{"formula": "B2TeSe", "sg": "P-3m1", "xc": "HSE06+D3", "E_f [eV per atom]": 0.01}